Computed values

DFT-LDA gives ZrTa3Cr8 [P-4m2] (remark: doubtful: it includes the strain energy of another functional's geometry) an E_f of -0.07 eV atom⁻¹. DFT (PBEsol) gives ordered Sn0.75Ge0.25Se [Cm] (remark: without LO-TO splitting) a highest Γ-point phonon frequency of 225 cm^-1. PET-MAD-S 1.6 (machine-learned potential) predicts that SrPtF [R-3m] has a bulk modulus B_0 of 92 GPa. vdW-DF2 gives Ga2TeSe [P-6m2] (remark: without LO-TO splitting) a highest Γ-point phonon frequency of 256 cm^-1. r2SCAN meta-GGA gives Ti5Fe [P4/mmm] a lowest zone-center optical phonon frequency (negative if imaginary) of 98.67 cm^-1. PET-MAD-S 1.6 (machine-learned potential) gives ordered ZnSnAs1.5Sb0.5 [C2] (-1.6% (001) biaxial strain) an elastic strain energy of 4.344 meV/atom and a mean biaxial stress (tension positive) of -1.644 GPa. DFT-LDA predicts that Ga4AlP3As2 [R3m] (+3% biaxial strain in the (10-10) plane, other dimensions held) has a calculated band gap of 0.64 eV. HSE06 hybrid DFT gives Ba2SbZnN [P4/mmm] a stiffness matrix element C44 of 25.65 GPa, a ν_H of 0.234, a v_L (polycrystal) of 3.808 km s⁻¹, a v_t (polycrystal) of 2.243 km s⁻¹ and a Θ_D (elastic) of 242.8 K. r2SCAN+rVV10 gives GeTeH2 [Cm] a density of 3.421 g/cm3, a mean nearest-neighbour (NN) spacing of 1.739 Å, a lattice parameter a of 6.753 Å, a b lattice parameter of 3.898 Å, a β angle of the conventional unit cell of 107.9 ° and a ⟨d_NN⟩ (Te site, 3-fold coordination) of 2.732 Å. HSE06 hybrid DFT gives Ni4Se3O [I-42m] (remark: doubtful) a calculated band gap of 0.92 eV. HSE06 hybrid DFT predicts that BaMgAsH [P4/nmm] (remark: without LO-TO splitting) has a highest Γ-point phonon frequency of 819 cm^-1. rVV10 predicts that ordered MoPtSe3.5Te0.5 [P3m1] has an E_f of -0.26 eV atom⁻¹. r2SCAN meta-GGA predicts that Ge6S2Se3Te [P2/m] has a calculated band gap of 0.00 eV. r2SCAN meta-GGA gives K4SiGeAs4 [I222] a calculated band gap of 1.12 eV. HSE06 hybrid DFT gives BaAlGeF [P4/nmm] a cell volume per atom of 22.2 Å^3/atom. rSCAN gives TaMoAs2 [Imm2] (-1% biaxial strain in the (100) plane) a DOS near E_F (about ±0.2 eV) of 0.337 states/eV per atom, a Fermi velocity averaged over the Fermi surface of 4.934 10⁵ m/s, an elastic strain energy of 3.404 meV/atom and a mean biaxial stress (tension positive) of -3.193 GPa.